Relaxed structures from a DFT study of these cases:
- a 2-atom Nb cluster on α-cristobalite SiO2(101) with 4.9 F per nm²
- a single Nb adatom on α-cristobalite SiO2(101) with 4.9 F per nm²
- a 3-atom Nb cluster on α-cristobalite SiO2(101) with 4.9 F per nm²
- a 4-atom Nb cluster on α-cristobalite SiO2(101) with 4.9 F per nm²
- a 5-atom Nb cluster on α-cristobalite SiO2(101) with 4.9 F per nm²
- a 6-atom Nb cluster on α-cristobalite SiO2(101) with 4.9 F per nm²

They can include metastable forms and reference structures, such as a clean host or a free molecule. Learned potentials proposed many of the starting structures, and made any amorphous part.

A slab (F8H8Nb2O56Si32), relaxed in r2SCAN+rVV10 with the first 40 atoms held:
106
Lattice="12.8567 0 0 -2.0524 12.6918 0 0 0 26.7" pbc="T T F"
H 7.08 2.814 2
H 3.353 5.987 2
H -0.375 9.16 2
H 8.755 12.333 2
H 1.73 0.184 2.474
H 10.859 3.357 2.474
H 7.132 6.53 2.474
H 3.405 9.703 2.474
O 5.86 1.102 3.332
O 2.133 4.275 3.332
O 11.262 7.448 3.332
O 7.535 10.621 3.332
Si 6.589 2.542 3.355
Si 2.862 5.715 3.355
Si -0.866 8.888 3.355
Si 8.264 12.061 3.355
Si 2.254 0.294 3.843
O 9.267 0.518 3.774
Si 11.383 3.467 3.843
O 5.539 3.691 3.774
Si 7.656 6.64 3.843
O 1.812 6.864 3.774
Si 3.929 9.813 3.843
O 10.941 10.037 3.774
O 0 2.816 3.898
O 9.129 5.989 3.898
O 5.402 9.162 3.898
O 1.675 12.335 3.898
Si 5.232 0.017 4.345
O 2.383 1.84 4.29
Si 1.505 3.19 4.345
O 11.512 5.013 4.29
Si 10.634 6.363 4.345
O 7.785 8.186 4.29
Si 6.907 9.536 4.345
O 4.058 11.359 4.29
O 7.806 2.578 4.414
O 4.078 5.75 4.414
O 0.351 8.923 4.414
O 9.48 12.096 4.414
Si 9.104 1.72 4.843
Si 5.374 4.892 4.844
Si 10.78 11.239 4.843
O 10.406 2.675 4.869
O 6.681 5.844 4.867
Si 1.647 8.059 4.854
O 2.952 9.018 4.862
O -0.774 12.193 4.867
O 5.275 0.645 5.834
O 1.478 3.846 5.817
O 10.715 7.003 5.827
O 6.939 10.143 5.846
O 8.903 1.132 6.334
O 5.168 4.296 6.329
O 1.44 7.463 6.332
O 10.577 10.654 6.333
O 9.42 5.255 7.249
Si 4.732 0.342 7.322
Si 0.986 3.588 7.337
Si 10.185 6.69 7.31
O 5.608 8.417 7.303
Si 6.371 9.84 7.324
O 1.949 11.595 7.298
O 0.285 2.12 7.361
O 9.089 7.825 7.709
Si 9.526 1.262 7.819
O 3.679 1.473 7.762
O 7.274 3.812 7.849
Si 5.783 4.44 7.815
O -0.043 4.711 7.835
Si 2.003 7.594 7.846
Si -1.658 10.799 7.817
O 5.349 11.007 7.757
O 11.006 0.631 7.874
O 3.485 6.927 7.909
O -0.19 10.142 7.883
Si 8.787 4.16 8.227
O 2.213 9.159 8.228
Si 12.51 1.003 8.32
O 9.647 2.814 8.267
O 2.301 3.608 8.269
O 5.901 5.987 8.26
Si 4.988 7.315 8.306
Si 1.328 10.492 8.295
O -1.527 12.344 8.263
O 5.954 0.385 8.379
O 11.326 6.709 8.443
O 7.584 9.845 8.398
O 8.561 0.465 8.831
Si 3.524 2.72 8.775
O 4.867 3.608 8.839
Si 8.925 9.039 8.751
O 10.206 10.003 8.815
Si 5.197 12.225 8.802
O 1.005 6.909 8.872
Si -0.154 5.763 9.124
F 8.795 4.813 9.701
F 12.509 1.542 9.802
F 5.055 7.904 9.765
F 1.365 11.078 9.756
F 3.246 2.18 10.222
F 0.91 4.799 10.197
F 8.777 8.424 10.21
F 4.994 11.66 10.25
Nb 10.58 6.186 10.577
Nb -0.718 4.959 11.586

A slab (F8H8Nb2O56Si32), relaxed in r2SCAN+rVV10 with the first 40 atoms held:
106
Lattice="12.8567 0 0 -2.0524 12.6918 0 0 0 26.7" pbc="T T F"
H 7.08 2.814 2
H 3.353 5.987 2
H -0.375 9.16 2
H 8.755 12.333 2
H 1.73 0.184 2.474
H 10.859 3.357 2.474
H 7.132 6.53 2.474
H 3.405 9.703 2.474
O 5.86 1.102 3.332
O 2.133 4.275 3.332
O 11.262 7.448 3.332
O 7.535 10.621 3.332
Si 6.589 2.542 3.355
Si 2.862 5.715 3.355
Si -0.866 8.888 3.355
Si 8.264 12.061 3.355
Si 2.254 0.294 3.843
O 9.267 0.518 3.774
Si 11.383 3.467 3.843
O 5.539 3.691 3.774
Si 7.656 6.64 3.843
O 1.812 6.864 3.774
Si 3.929 9.813 3.843
O 10.941 10.037 3.774
O 0 2.816 3.898
O 9.129 5.989 3.898
O 5.402 9.162 3.898
O 1.675 12.335 3.898
Si 5.232 0.017 4.345
O 2.383 1.84 4.29
Si 1.505 3.19 4.345
O 11.512 5.013 4.29
Si 10.634 6.363 4.345
O 7.785 8.186 4.29
Si 6.907 9.536 4.345
O 4.058 11.359 4.29
O 7.806 2.578 4.414
O 4.078 5.75 4.414
O 0.351 8.923 4.414
O 9.48 12.096 4.414
Si 9.103 1.718 4.846
Si 5.378 4.894 4.846
Si 1.648 8.064 4.846
Si 10.779 11.238 4.844
O 10.407 2.674 4.866
O 6.681 5.848 4.865
O 2.954 9.017 4.866
O -0.774 12.192 4.865
O 5.259 0.645 5.834
O 1.535 3.814 5.835
O 10.662 6.995 5.834
O 6.938 10.153 5.84
O 8.899 1.122 6.329
O 5.179 4.319 6.337
O 1.44 7.469 6.331
O 10.574 10.637 6.325
Si 4.699 0.315 7.312
O 0.215 2.073 7.27
Si 0.968 3.502 7.314
O 9.392 5.246 7.287
Si 10.121 6.692 7.323
O 5.671 8.395 7.298
Si 6.39 9.848 7.326
O 1.948 11.549 7.263
O 3.604 1.417 7.743
O -0.077 4.653 7.741
Si 9.502 1.247 7.824
Si 5.77 4.401 7.841
Si 2.049 7.593 7.824
O 9.068 7.829 7.772
Si -1.666 10.782 7.812
O 5.329 10.986 7.753
O 10.972 0.585 7.892
O 7.262 3.784 7.876
O 3.527 6.944 7.87
O -0.197 10.119 7.872
O -1.526 12.334 8.235
Si 12.483 0.972 8.29
O 9.65 2.8 8.257
Si 8.774 4.143 8.281
O 5.896 5.953 8.326
Si 5.026 7.316 8.303
O 2.188 9.136 8.274
Si 1.313 10.483 8.29
O 5.908 0.357 8.377
O 2.172 3.506 8.386
O 11.334 6.721 8.384
O 7.599 9.886 8.395
O 8.515 0.462 8.82
Si 3.469 2.641 8.791
O 4.789 3.551 8.775
Si -0.226 5.861 8.802
O 1.082 6.793 8.827
Si 8.914 9.056 8.812
O 10.211 10.003 8.82
Si 5.162 12.208 8.8
F 12.532 1.569 9.742
F 8.843 4.764 9.743
F 1.349 11.105 9.733
F 5.068 7.94 9.755
F 3.274 2.077 10.237
F -0.442 5.282 10.239
F 4.96 11.633 10.241
F 8.745 8.523 10.28
Nb 6.868 5.947 11.017
Nb 5.892 4.61 12.275

A slab (F8H8Nb2O56Si32), relaxed in r2SCAN+rVV10 with the first 40 atoms held:
106
Lattice="12.8567 0 0 -2.0524 12.6918 0 0 0 26.7" pbc="T T F"
H 7.08 2.814 2
H 3.353 5.987 2
H -0.375 9.16 2
H 8.755 12.333 2
H 1.73 0.184 2.474
H 10.859 3.357 2.474
H 7.132 6.53 2.474
H 3.405 9.703 2.474
O 5.86 1.102 3.332
O 2.133 4.275 3.332
O 11.262 7.448 3.332
O 7.535 10.621 3.332
Si 6.589 2.542 3.355
Si 2.862 5.715 3.355
Si -0.866 8.888 3.355
Si 8.264 12.061 3.355
Si 2.254 0.294 3.843
O 9.267 0.518 3.774
Si 11.383 3.467 3.843
O 5.539 3.691 3.774
Si 7.656 6.64 3.843
O 1.812 6.864 3.774
Si 3.929 9.813 3.843
O 10.941 10.037 3.774
O 0 2.816 3.898
O 9.129 5.989 3.898
O 5.402 9.162 3.898
O 1.675 12.335 3.898
Si 5.232 0.017 4.345
O 2.383 1.84 4.29
Si 1.505 3.19 4.345
O 11.512 5.013 4.29
Si 10.634 6.363 4.345
O 7.785 8.186 4.29
Si 6.907 9.536 4.345
O 4.058 11.359 4.29
O 7.806 2.578 4.414
O 4.078 5.75 4.414
O 0.351 8.923 4.414
O 9.48 12.096 4.414
Si 9.103 1.716 4.841
Si 5.377 4.891 4.847
Si 1.65 8.064 4.847
Si 10.78 11.239 4.843
O 10.404 2.675 4.866
O 6.68 5.848 4.865
O 2.953 9.02 4.865
O -0.774 12.194 4.864
O 5.271 0.661 5.826
O 1.543 3.835 5.826
O 10.625 6.966 5.848
O 6.937 10.184 5.823
O 8.907 1.08 6.309
O 5.191 4.295 6.333
O 1.454 7.479 6.337
O 10.596 10.649 6.333
Si 4.729 0.402 7.323
O 0.215 2.168 7.316
Si 0.989 3.585 7.32
Si 6.398 9.933 7.321
O 1.95 11.653 7.331
Si 10.136 6.776 7.377
O 5.7 8.48 7.352
O 9.385 5.35 7.502
O 3.678 1.554 7.727
O -0.037 4.761 7.724
O 5.34 11.078 7.729
Si 9.544 1.253 7.783
Si 5.803 4.458 7.822
O 3.572 6.99 7.848
Si 2.098 7.642 7.814
O 9.126 7.978 7.764
Si -1.618 10.849 7.804
O 11.014 0.591 7.857
O 7.277 3.795 7.889
O -0.162 10.163 7.879
O 9.708 2.823 8.121
O 5.957 6.014 8.223
O 2.24 9.197 8.221
O -1.453 12.411 8.174
Si 12.509 1.015 8.285
Si 8.786 4.118 8.332
Si 5.071 7.352 8.313
Si 1.346 10.528 8.311
O 5.952 0.46 8.375
O 2.206 3.606 8.377
O 11.407 6.86 8.365
O 7.633 10.034 8.358
O 8.56 0.523 8.826
Si 3.51 2.756 8.794
O 4.816 3.694 8.835
Si -0.183 5.962 8.795
Si 8.941 9.209 8.786
Si 5.192 12.288 8.793
O 1.143 6.868 8.853
O 10.245 10.136 8.853
F 12.524 1.547 9.762
F 5.073 7.901 9.784
F 1.376 11.079 9.782
F 8.822 4.39 9.902
F 3.293 2.162 10.226
F -0.434 5.364 10.22
F 4.979 11.703 10.228
F 8.7 8.73 10.283
Nb 8.506 6.452 11.17
Nb 8.187 6.25 13.199

A slab (F8H8Nb2O56Si32), relaxed in r2SCAN+rVV10 with the first 40 atoms held:
106
Lattice="12.8567 0 0 -2.0524 12.6918 0 0 0 26.7" pbc="T T F"
H 7.08 2.814 2
H 3.353 5.987 2
H -0.375 9.16 2
H 8.755 12.333 2
H 1.73 0.184 2.474
H 10.859 3.357 2.474
H 7.132 6.53 2.474
H 3.405 9.703 2.474
O 5.86 1.102 3.332
O 2.133 4.275 3.332
O 11.262 7.448 3.332
O 7.535 10.621 3.332
Si 6.589 2.542 3.355
Si 2.862 5.715 3.355
Si -0.866 8.888 3.355
Si 8.264 12.061 3.355
Si 2.254 0.294 3.843
O 9.267 0.518 3.774
Si 11.383 3.467 3.843
O 5.539 3.691 3.774
Si 7.656 6.64 3.843
O 1.812 6.864 3.774
Si 3.929 9.813 3.843
O 10.941 10.037 3.774
O 0 2.816 3.898
O 9.129 5.989 3.898
O 5.402 9.162 3.898
O 1.675 12.335 3.898
Si 5.232 0.017 4.345
O 2.383 1.84 4.29
Si 1.505 3.19 4.345
O 11.512 5.013 4.29
Si 10.634 6.363 4.345
O 7.785 8.186 4.29
Si 6.907 9.536 4.345
O 4.058 11.359 4.29
O 7.806 2.578 4.414
O 4.078 5.75 4.414
O 0.351 8.923 4.414
O 9.48 12.096 4.414
Si 9.104 1.72 4.843
Si 5.372 4.893 4.841
Si 1.649 8.063 4.848
Si 10.78 11.241 4.844
O 10.407 2.673 4.867
O 6.68 5.843 4.866
O 2.952 9.022 4.861
O -0.772 12.191 4.866
O 5.253 0.64 5.838
O 1.556 3.816 5.823
O 6.912 10.137 5.847
O 10.719 6.963 5.858
O 8.893 1.135 6.333
O 5.141 4.3 6.323
O 1.438 7.464 6.317
O 10.56 10.678 6.339
O 9.213 5.292 7.145
Si 4.656 0.372 7.313
O 0.152 2.149 7.266
Si 0.904 3.596 7.282
Si 10.085 6.664 7.311
O 5.484 8.473 7.308
Si 6.301 9.868 7.317
O 1.847 11.637 7.302
O -0.107 4.789 7.603
O 3.618 1.542 7.705
O 9.071 7.876 7.681
O 5.313 11.078 7.716
Si 9.45 1.312 7.839
Si 5.679 4.479 7.832
Si -1.73 10.848 7.844
O 7.148 3.806 7.948
Si 1.917 7.614 7.854
O 10.92 0.675 7.979
O 3.395 6.946 7.998
O -0.269 10.186 7.959
O 9.565 2.882 8.232
Si 8.673 4.205 8.188
O 5.828 6.034 8.236
O 2.126 9.183 8.226
Si 12.445 1.067 8.307
Si 4.909 7.358 8.327
Si 1.262 10.528 8.318
O -1.601 12.403 8.271
O 5.849 0.398 8.401
O 2.094 3.559 8.38
O 7.501 9.843 8.4
O 11.095 6.506 8.571
O 8.447 0.552 8.838
Si 3.409 2.733 8.774
O 4.691 3.706 8.834
O 0.841 6.931 8.8
Si 8.859 9.062 8.752
O 10.106 10.071 8.822
Si 5.119 12.264 8.792
Si -0.249 5.689 9.025
F 8.762 4.936 9.625
F 12.536 1.7 9.758
F 5.03 7.938 9.786
F 1.355 11.116 9.775
F 3.216 2.124 10.208
F 8.701 8.429 10.191
F 4.941 11.656 10.226
Nb 10.509 5.945 10.795
Nb -0.6 4.714 11.266
F 11.656 6.372 12.496

A slab (F8H8Nb2O56Si32), relaxed in PBEsol with the first 40 atoms held:
106
Lattice="12.8567 0 0 -2.0524 12.6918 0 0 0 26.7" pbc="T T F"
H 7.08 2.814 2
H 3.353 5.987 2
H -0.375 9.16 2
H 8.755 12.333 2
H 1.73 0.184 2.474
H 10.859 3.357 2.474
H 7.132 6.53 2.474
H 3.405 9.703 2.474
O 5.86 1.102 3.332
O 2.133 4.275 3.332
O 11.262 7.448 3.332
O 7.535 10.621 3.332
Si 6.589 2.542 3.355
Si 2.862 5.715 3.355
Si -0.866 8.888 3.355
Si 8.264 12.061 3.355
Si 2.254 0.294 3.843
O 9.267 0.518 3.774
Si 11.383 3.467 3.843
O 5.539 3.691 3.774
Si 7.656 6.64 3.843
O 1.812 6.864 3.774
Si 3.929 9.813 3.843
O 10.941 10.037 3.774
O 0 2.816 3.898
O 9.129 5.989 3.898
O 5.402 9.162 3.898
O 1.675 12.335 3.898
Si 5.232 0.017 4.345
O 2.383 1.84 4.29
Si 1.505 3.19 4.345
O 11.512 5.013 4.29
Si 10.634 6.363 4.345
O 7.785 8.186 4.29
Si 6.907 9.536 4.345
O 4.058 11.359 4.29
O 7.806 2.578 4.414
O 4.078 5.75 4.414
O 0.351 8.923 4.414
O 9.48 12.096 4.414
Si 9.107 1.719 4.856
O 10.413 2.677 4.885
Si 5.377 4.892 4.855
O 6.688 5.846 4.884
Si 1.65 8.059 4.866
O 2.958 9.02 4.879
Si 10.783 11.238 4.856
O -0.767 12.195 4.883
O 5.274 0.638 5.846
O 1.481 3.834 5.834
O 10.71 6.99 5.843
O 6.94 10.142 5.856
O 8.905 1.138 6.358
O 5.165 4.3 6.35
O 1.443 7.466 6.353
O 10.579 10.656 6.356
Si 4.735 0.349 7.347
O 9.416 5.266 7.322
Si 10.181 6.705 7.34
Si 6.379 9.852 7.348
O 1.949 11.599 7.349
O 0.283 2.128 7.414
Si 0.991 3.596 7.366
O 5.625 8.421 7.35
O 9.087 7.858 7.715
O 3.678 1.492 7.774
Si 5.792 4.441 7.84
Si -1.648 10.807 7.846
O 5.345 11.02 7.772
O 11.011 0.618 7.905
Si 9.531 1.266 7.851
O 7.28 3.791 7.866
O -0.042 4.73 7.853
O 3.504 6.918 7.927
Si 2.021 7.595 7.871
O -0.183 10.129 7.916
O 9.666 2.817 8.321
O 2.302 3.634 8.316
Si 8.783 4.157 8.296
O 5.932 5.989 8.299
O 2.236 9.161 8.269
O -1.501 12.353 8.301
O 5.959 0.412 8.41
Si 12.512 1.004 8.375
Si 5.003 7.314 8.355
O 7.593 9.886 8.43
Si 1.333 10.489 8.351
O 11.349 6.766 8.469
Si 3.528 2.728 8.81
Si 8.93 9.06 8.784
Si 5.198 12.233 8.835
O 8.569 0.472 8.877
O 4.876 3.62 8.883
O 1.04 6.898 8.915
O 10.217 10.022 8.865
Si -0.157 5.782 9.149
F 8.73 4.772 9.794
F 5.054 7.884 9.83
F 1.359 11.057 9.826
F 12.496 1.518 9.872
F 8.766 8.434 10.248
F 3.258 2.175 10.262
F 0.848 4.8 10.286
F 4.986 11.662 10.288
Nb 10.546 6.224 10.499
Nb -0.767 5.196 11.613

A slab (F8H8Nb2O56Si32), relaxed in rev-vdW-DF2 with the first 40 atoms held:
106
Lattice="12.8567 0 0 -2.0524 12.6918 0 0 0 26.7" pbc="T T F"
H 7.08 2.814 2
H 3.353 5.987 2
H -0.375 9.16 2
H 8.755 12.333 2
H 1.73 0.184 2.474
H 10.859 3.357 2.474
H 7.132 6.53 2.474
H 3.405 9.703 2.474
O 5.86 1.102 3.332
O 2.133 4.275 3.332
O 11.262 7.448 3.332
O 7.535 10.621 3.332
Si 6.589 2.542 3.355
Si 2.862 5.715 3.355
Si -0.866 8.888 3.355
Si 8.264 12.061 3.355
Si 2.254 0.294 3.843
O 9.267 0.518 3.774
Si 11.383 3.467 3.843
O 5.539 3.691 3.774
Si 7.656 6.64 3.843
O 1.812 6.864 3.774
Si 3.929 9.813 3.843
O 10.941 10.037 3.774
O 0 2.816 3.898
O 9.129 5.989 3.898
O 5.402 9.162 3.898
O 1.675 12.335 3.898
Si 5.232 0.017 4.345
O 2.383 1.84 4.29
Si 1.505 3.19 4.345
O 11.512 5.013 4.29
Si 10.634 6.363 4.345
O 7.785 8.186 4.29
Si 6.907 9.536 4.345
O 4.058 11.359 4.29
O 7.806 2.578 4.414
O 4.078 5.75 4.414
O 0.351 8.923 4.414
O 9.48 12.096 4.414
Si 9.106 1.716 4.863
O 10.414 2.676 4.895
Si 5.374 4.888 4.862
O 6.689 5.844 4.894
Si 1.649 8.056 4.872
O 2.96 9.02 4.889
Si 10.781 11.235 4.862
O -0.766 12.194 4.893
O 5.278 0.651 5.845
O 1.477 3.852 5.829
O 10.715 7.002 5.846
O 6.938 10.155 5.853
O 8.896 1.117 6.359
O 5.149 4.282 6.352
O 1.435 7.447 6.355
O 10.57 10.638 6.359
Si 4.722 0.346 7.34
O 9.406 5.25 7.285
Si 10.169 6.696 7.337
O 5.623 8.405 7.325
Si 6.363 9.85 7.34
O 1.945 11.585 7.317
O 0.281 2.116 7.384
Si 0.978 3.596 7.357
O 9.063 7.84 7.726
O 3.649 1.478 7.769
O 7.276 3.751 7.848
Si 5.789 4.414 7.84
Si -1.647 10.783 7.85
O 5.313 11.009 7.767
O 11.014 0.588 7.902
Si 9.532 1.242 7.853
O -0.067 4.72 7.857
O 3.505 6.887 7.927
Si 2.021 7.576 7.873
O -0.181 10.098 7.91
O 9.678 2.802 8.308
O 2.293 3.636 8.306
Si 8.782 4.137 8.267
O 5.945 5.968 8.292
Si 5.011 7.295 8.341
O 2.253 9.148 8.258
Si 1.341 10.474 8.331
O -1.487 12.337 8.294
O 5.939 0.408 8.418
Si 12.52 0.989 8.358
O 7.578 9.891 8.427
O 11.309 6.734 8.498
Si 3.508 2.717 8.811
Si 8.908 9.053 8.79
Si 5.178 12.222 8.839
O 8.56 0.453 8.88
O 4.869 3.596 8.889
O 1.023 6.898 8.918
O 10.21 10.003 8.871
Si -0.164 5.769 9.163
F 8.74 4.779 9.758
F 5.068 7.884 9.815
F 1.371 11.063 9.806
F 12.51 1.526 9.854
F 3.221 2.158 10.263
F 0.879 4.764 10.273
F 8.728 8.431 10.258
F 4.964 11.638 10.293
Nb 10.577 6.214 10.599
Nb -0.727 5.095 11.646

A slab (F8H8Nb2O56Si32, net moment 2 μB), relaxed in PBEsol with the first 40 atoms held:
106
Lattice="12.8567 0 0 -2.0524 12.6918 0 0 0 26.7" pbc="T T F"
H 7.08 2.814 2
H 3.353 5.987 2
H -0.375 9.16 2
H 8.755 12.333 2
H 1.73 0.184 2.474
H 10.859 3.357 2.474
H 7.132 6.53 2.474
H 3.405 9.703 2.474
O 5.86 1.102 3.332
O 2.133 4.275 3.332
O 11.262 7.448 3.332
O 7.535 10.621 3.332
Si 6.589 2.542 3.355
Si 2.862 5.715 3.355
Si -0.866 8.888 3.355
Si 8.264 12.061 3.355
Si 2.254 0.294 3.843
O 9.267 0.518 3.774
Si 11.383 3.467 3.843
O 5.539 3.691 3.774
Si 7.656 6.64 3.843
O 1.812 6.864 3.774
Si 3.929 9.813 3.843
O 10.941 10.037 3.774
O 0 2.816 3.898
O 9.129 5.989 3.898
O 5.402 9.162 3.898
O 1.675 12.335 3.898
Si 5.232 0.017 4.345
O 2.383 1.84 4.29
Si 1.505 3.19 4.345
O 11.512 5.013 4.29
Si 10.634 6.363 4.345
O 7.785 8.186 4.29
Si 6.907 9.536 4.345
O 4.058 11.359 4.29
O 7.806 2.578 4.414
O 4.078 5.75 4.414
O 0.351 8.923 4.414
O 9.48 12.096 4.414
Si 9.106 1.718 4.858
O 10.413 2.676 4.882
Si 5.38 4.892 4.86
O 6.687 5.849 4.881
Si 1.652 8.063 4.859
O 2.96 9.02 4.882
Si 10.781 11.237 4.856
O -0.768 12.194 4.882
O 5.259 0.641 5.845
O 1.534 3.81 5.846
O 10.659 6.988 5.847
O 6.936 10.149 5.851
O 10.577 10.645 6.349
O 8.902 1.13 6.354
O 5.182 4.314 6.359
O 1.446 7.476 6.355
Si 4.705 0.337 7.338
O 0.213 2.089 7.323
Si 0.974 3.521 7.339
O 9.382 5.264 7.349
O 1.944 11.571 7.32
Si 10.122 6.709 7.35
O 5.664 8.42 7.361
Si 6.394 9.87 7.353
O 3.613 1.455 7.758
O -0.075 4.683 7.754
O 9.069 7.86 7.785
Si -1.659 10.796 7.843
O 5.333 11.021 7.767
O 10.978 0.582 7.927
Si 9.511 1.264 7.856
O 7.265 3.767 7.914
Si 5.779 4.415 7.868
O 3.535 6.939 7.911
Si 2.059 7.608 7.855
O -0.191 10.115 7.907
Si 12.487 0.982 8.346
O 9.675 2.817 8.299
Si 8.771 4.15 8.344
O 5.931 5.97 8.342
O 2.213 9.153 8.313
Si 1.316 10.494 8.349
O -1.502 12.349 8.275
O 5.918 0.4 8.41
O 2.18 3.546 8.418
O 11.34 6.758 8.416
Si 5.035 7.32 8.363
O 7.609 9.93 8.423
Si 3.476 2.669 8.827
O 4.796 3.59 8.837
Si -0.222 5.882 8.833
Si 8.917 9.078 8.845
Si 5.168 12.233 8.834
O 8.526 0.49 8.873
O 1.091 6.819 8.877
O 10.221 10.026 8.871
F 12.526 1.557 9.815
F 8.826 4.742 9.829
F 5.063 7.903 9.842
F 1.34 11.091 9.81
F 3.267 2.094 10.277
F -0.445 5.297 10.277
F 8.736 8.539 10.318
F 4.957 11.652 10.281
Nb 6.895 5.95 11.196
Nb 5.93 4.607 12.425

A slab (F8H8Nb2O56Si32, net moment 2 μB), relaxed in rev-vdW-DF2 with the first 40 atoms held:
106
Lattice="12.8567 0 0 -2.0524 12.6918 0 0 0 26.7" pbc="T T F"
H 7.08 2.814 2
H 3.353 5.987 2
H -0.375 9.16 2
H 8.755 12.333 2
H 1.73 0.184 2.474
H 10.859 3.357 2.474
H 7.132 6.53 2.474
H 3.405 9.703 2.474
O 5.86 1.102 3.332
O 2.133 4.275 3.332
O 11.262 7.448 3.332
O 7.535 10.621 3.332
Si 6.589 2.542 3.355
Si 2.862 5.715 3.355
Si -0.866 8.888 3.355
Si 8.264 12.061 3.355
Si 2.254 0.294 3.843
O 9.267 0.518 3.774
Si 11.383 3.467 3.843
O 5.539 3.691 3.774
Si 7.656 6.64 3.843
O 1.812 6.864 3.774
Si 3.929 9.813 3.843
O 10.941 10.037 3.774
O 0 2.816 3.898
O 9.129 5.989 3.898
O 5.402 9.162 3.898
O 1.675 12.335 3.898
Si 5.232 0.017 4.345
O 2.383 1.84 4.29
Si 1.505 3.19 4.345
O 11.512 5.013 4.29
Si 10.634 6.363 4.345
O 7.785 8.186 4.29
Si 6.907 9.536 4.345
O 4.058 11.359 4.29
O 7.806 2.578 4.414
O 4.078 5.75 4.414
O 0.351 8.923 4.414
O 9.48 12.096 4.414
Si 9.105 1.715 4.864
O 10.417 2.673 4.893
Si 5.378 4.889 4.867
O 6.689 5.848 4.892
Si 1.649 8.061 4.865
O 2.96 9.02 4.892
Si 10.779 11.233 4.864
O -0.767 12.193 4.893
O 5.259 0.651 5.846
O 1.531 3.821 5.847
O 10.673 7.013 5.838
O 6.936 10.172 5.844
O 8.889 1.117 6.358
O 5.172 4.295 6.364
O 1.426 7.459 6.356
O 10.562 10.631 6.356
Si 4.689 0.357 7.338
O 0.225 2.078 7.324
Si 0.959 3.529 7.338
O 9.373 5.251 7.269
Si 10.096 6.711 7.323
O 5.631 8.432 7.321
Si 6.366 9.883 7.337
O 1.909 11.595 7.32
O 3.614 1.503 7.748
O -0.111 4.68 7.749
O 9.019 7.849 7.745
O 5.302 11.039 7.744
O 10.975 0.568 7.926
Si 9.505 1.254 7.859
O 7.262 3.77 7.925
Si 5.78 4.438 7.871
O 3.521 6.915 7.907
Si 2.047 7.595 7.856
O -0.203 10.089 7.918
Si -1.676 10.766 7.857
Si 12.488 0.969 8.347
O 9.684 2.817 8.284
Si 8.782 4.155 8.306
O 5.942 5.995 8.309
Si 5.025 7.329 8.345
O 2.216 9.152 8.293
Si 1.308 10.489 8.343
O -1.512 12.324 8.291
O 5.894 0.412 8.427
O 2.163 3.58 8.427
O 11.293 6.755 8.419
O 7.575 9.933 8.421
Si 3.468 2.708 8.83
Si -0.26 5.884 8.833
Si 8.873 9.054 8.83
Si 5.147 12.236 8.836
O 8.514 0.487 8.882
O 4.784 3.646 8.871
O 1.059 6.821 8.879
O 10.195 9.986 8.878
F 12.522 1.56 9.817
F 8.903 4.84 9.758
F 5.038 7.942 9.806
F 1.339 11.085 9.812
F 3.263 2.114 10.281
F -0.489 5.285 10.277
F 8.654 8.448 10.274
F 4.94 11.618 10.276
Nb 6.619 2.679 11.925
Nb 7.774 4.401 12.018

A slab (F8H8Nb3O56Si32, net moment 1 μB), relaxed in r2SCAN+rVV10 with the first 40 atoms held:
107
Lattice="12.8567 0 0 -2.0524 12.6918 0 0 0 26.7" pbc="T T F"
H 7.08 2.814 2
H 3.353 5.987 2
H -0.375 9.16 2
H 8.755 12.333 2
H 1.73 0.184 2.474
H 10.859 3.357 2.474
H 7.132 6.53 2.474
H 3.405 9.703 2.474
O 5.86 1.102 3.332
O 2.133 4.275 3.332
O 11.262 7.448 3.332
O 7.535 10.621 3.332
Si 6.589 2.542 3.355
Si 2.862 5.715 3.355
Si -0.866 8.888 3.355
Si 8.264 12.061 3.355
Si 2.254 0.294 3.843
O 9.267 0.518 3.774
Si 11.383 3.467 3.843
O 5.539 3.691 3.774
Si 7.656 6.64 3.843
O 1.812 6.864 3.774
Si 3.929 9.813 3.843
O 10.941 10.037 3.774
O 0 2.816 3.898
O 9.129 5.989 3.898
O 5.402 9.162 3.898
O 1.675 12.335 3.898
Si 5.232 0.017 4.345
O 2.383 1.84 4.29
Si 1.505 3.19 4.345
O 11.512 5.013 4.29
Si 10.634 6.363 4.345
O 7.785 8.186 4.29
Si 6.907 9.536 4.345
O 4.058 11.359 4.29
O 7.806 2.578 4.414
O 4.078 5.75 4.414
O 0.351 8.923 4.414
O 9.48 12.096 4.414
Si 9.103 1.719 4.845
Si 5.374 4.893 4.844
Si 1.647 8.063 4.845
Si 10.781 11.242 4.839
O 10.406 2.672 4.865
O 6.68 5.846 4.864
O 2.952 9.018 4.862
O -0.773 12.193 4.864
O 5.266 0.649 5.832
O 1.561 3.81 5.829
O 10.677 6.967 5.849
O 6.933 10.164 5.835
O 8.899 1.111 6.324
O 5.155 4.31 6.331
O 1.426 7.472 6.322
O 10.586 10.659 6.331
Si 4.7 0.398 7.319
Si 0.991 3.653 7.33
O 5.612 8.466 7.317
Si 6.342 9.902 7.31
O 1.89 11.664 7.328
O 0.17 2.252 7.39
O 9.357 5.347 7.417
Si 10.133 6.76 7.354
O 3.665 1.564 7.718
O 0.078 4.919 7.655
O 9.094 7.964 7.69
O 5.295 11.059 7.708
Si 9.49 1.283 7.818
O 7.251 3.83 7.85
Si 5.777 4.47 7.814
Si 2.018 7.634 7.813
Si -1.666 10.881 7.812
O 10.974 0.655 7.903
O 3.495 6.968 7.877
O -0.216 10.193 7.941
O 9.591 2.83 8.237
O 5.905 6.025 8.239
O 2.205 9.204 8.188
O -1.517 12.444 8.177
Si 12.472 1.071 8.321
Si 8.745 4.186 8.345
Si 4.995 7.346 8.299
Si 1.314 10.531 8.314
O 5.909 0.431 8.389
O 2.21 3.618 8.392
O 7.545 9.955 8.394
O 11.308 6.858 8.471
Si 8.896 9.167 8.735
O 8.522 0.481 8.828
Si 3.504 2.76 8.791
O 4.815 3.689 8.843
O 10.165 10.148 8.829
Si 5.152 12.257 8.784
O 1.036 6.936 8.867
Si -0.331 5.778 9.008
F 11.343 4.46 9.438
F 12.508 1.534 9.825
F 8.652 4.682 9.839
F 5.024 7.917 9.767
F 1.398 11.067 9.792
F 3.3 2.154 10.223
F 8.765 8.55 10.197
F 4.946 11.651 10.215
Nb 11.21 7.461 10.862
Nb 0.674 6.96 11.099
Nb 11.835 5.266 11.468
